r2SCAN meta-GGA predicts that La4CuN2 (space group Cmcm) has a net magnetic moment of 0.1 μB/atom.
r2SCAN meta-GGA gives hexagonal C2Nb4SSi (space group No. 187) a width of hyperbolic range of 0.00 eV and a mean interband ε2 from 800 to 2500 nm of 45.
r2SCAN meta-GGA gives tetragonal ordered MgGa0.8Al0.2 (space group No. 123) a mean Bader charge (Mg) of 1.51 e, a mean Bader charge (Ga) of -1.52 e and a mean Bader charge (Al) of -1.49 e.
r2SCAN+rVV10 gives monoclinic Cl6NbSn (space group No. 12) a volume of 27 Å³/atom.
r2SCAN meta-GGA gives tetragonal B2Ir5MgSc2 (space group No. 127) a mean Bader charge (Sc) of 1.68 e, a mean Bader charge (Mg) of 1.61 e, a mean Bader charge (Ir) of -1.05 e and a mean Bader charge (B) of 0.14 e.
r2SCAN+U gives triclinic CsF6GeV (space group No. 1) an energy above hull of 103 meV/atom and a density of 3.64 g/cm³.
r2SCAN meta-GGA gives orthorhombic ordered Sr0.5Ca0.5RhIn2 (space group No. 38) a reflectance (450 nm) of 46 %, a reflectance (550 nm) of 47 %, a reflectance (633 nm) of 56 % and a reflectance (650 nm) of 58 %.
r2SCAN shifted to the HSE06 gap gives tetragonal F8K2Np (space group No. 139) a refractive index at long wavelengths of 1.51, an electronic permittivity of 2.29, a refractive index at 589 nm of 1.54, a birefringence at long wavelengths of 0.022, a birefringence at 589 nm of 0.026 and a Abbe number of 30.